We ran DFT (r2SCAN) on Ta12Bi3AgO36 (P1) and found that its density is 8.56 g/cm³, its energy above competing phases is 38 meV/atom and its cohesive energy is 6.68 eV/atom. We ran DFT (r2SCAN) on SrCaTi2O6 (Cmcm) and found that its density is 4.59 g/cm³, its energy above competing phases is 15 meV/atom and its cohesive energy is 6.45 eV/atom. We ran DFT (r2SCAN) on Sc31LaSr16O64 (Cm) and found that its density is 4.61 g/cm³, its energy above competing phases is 42 meV/atom and its cohesive energy is 6.63 eV/atom. We ran DFT (r2SCAN) on VBi15Y16O48 (P1) and found that its density is 7.01 g/cm³, its energy above competing phases is 94 meV/atom and its cohesive energy is 5.58 eV/atom. When Ru15Sr16O48 (P-1) is calculated with DFT (r2SCAN), the density is 6.31 g/cm³, the energy above competing phases is 12 meV/atom, the cohesive energy is 5.34 eV/atom and the states at Fermi level is 0.18 per eV per atom. We ran r2SCANh on Al18GaIn17P36 (Pm) and found that its density is 3.68 g/cm³ and its energy above competing phases is 15 meV/atom. We ran r2SCAN+rVV10 on Sr3Ga2 (C2/c) and found that its density is 4.18 g/cm³, its energy above competing phases is 20 meV/atom, its cohesive energy is 2.77 eV/atom and its states at Fermi level is 0.64 per eV per atom. When GaMg2CuS4 (I-42m) is calculated with DFT (r2SCAN), the density is 3.13 g/cm³, the energy above competing phases is 36 meV/atom and the cohesive energy is 3.89 eV/atom. We ran DFT (r2SCAN) on ilmenite-type MgSnO3 (R-3) and found that its density is 5.62 g/cm³ and its cohesive energy is 5.01 eV/atom. We ran DFT (r2SCAN) on BiPd2Tb5 (I4/mcm) and found that its density is 9.63 g/cm³, its energy above competing phases is 7 meV/atom and its states at Fermi level is 0.72 per eV per atom. When Zn3Hf3O (Fd-3m) is calculated with r2SCAN+rVV10, the density is 11.76 g/cm³, the energy above competing phases is 64 meV/atom, the cohesive energy is 4.99 eV/atom and the states at Fermi level is 0.58 per eV per atom. We ran DFT (r2SCAN) on Sn2Ni2Nd (P4/nmm) and found that its density is 8.40 g/cm³, its energy above competing phases is -26 meV/atom and its states at Fermi level is 0.57 per eV per atom. When Al3Cu2Eu (P6/mmm) is calculated with DFT (r2SCAN), the density is 5.78 g/cm³, the energy above competing phases is -35 meV/atom, the cohesive energy is 3.87 eV/atom and the states at Fermi level is 0.46 per eV per atom. We ran DFT (r2SCAN) on In2Cd2O5 (R3m) and found that its density is 6.72 g/cm³, its energy above competing phases is 103 meV/atom and its cohesive energy is 3.83 eV/atom. When VGa24In7N32 (P-43m) is calculated with DFT (r2SCAN), the density is 6.30 g/cm³, the energy above competing phases is 71 meV/atom, the cohesive energy is 4.28 eV/atom and the states at Fermi level is 0.03 per eV per atom. When La2PoI2 (P-3m1) is calculated with vdW-DF3-opt2, the density is 6.30 g/cm³, the energy above competing phases is 32 meV/atom and the states at Fermi level is 0.59 per eV per atom. When SnIn2MgAs4H (Cm) (NM calculation) is calculated with DFT (r2SCAN), the density is 4.79 g/cm³ and the cohesive energy is 2.91 eV/atom. When RuCa4O6 (R-3c) is calculated with DFT (r2SCAN), the density is 4.25 g/cm³, the energy above competing phases is 15 meV/atom and the cohesive energy is 5.56 eV/atom. We ran DFT (r2SCAN) on In2TeSe (R3m) and found that its density is 5.33 g/cm³, its energy above competing phases is 20 meV/atom and its cohesive energy is 2.96 eV/atom. When Sr21Co14O43 (C2/m) is calculated with DFT (r2SCAN), the density is 5.33 g/cm³. We ran DFT (r2SCAN) on In3Y7N2 (Cmmm) and found that its density is 5.93 g/cm³, its energy above competing phases is 39 meV/atom, its cohesive energy is 4.85 eV/atom and its states at Fermi level is 0.39 per eV per atom. We ran DFT (r2SCAN) on Ag7Te2Se2 (Cm) and found that its density is 7.31 g/cm³, its energy above competing phases is 38 meV/atom, its cohesive energy is 2.77 eV/atom and its states at Fermi level is 0.44 per eV per atom. When Pd7Rh (R-3m) is calculated with DFT (r2SCAN), the density is 11.83 g/cm³, the energy above competing phases is 19 meV/atom, the cohesive energy is 4.25 eV/atom and the states at Fermi level is 1.24 per eV per atom. When Al2AgLiSe4 (I-4) is calculated with DFT (r2SCAN), the density is 4.21 g/cm³, the energy above competing phases is -2 meV/atom and the cohesive energy is 3.73 eV/atom.